{"formula": "La6InSn2", "sg": "P-62m", "case": "(10-10) surface, 22.6 Å film", "xc": "r²SCAN+D3(BJ)-ATM", "electron work function [eV]": 2.76}